DFT results

r2SCAN predicts that In(Ga)–Ge(Ga) in α-GaN (charge +1, atom: In with 4 N at 2.09 to 2.14 Å, part of the defect) has an In Bader charge q (ground state) of 1.55 e.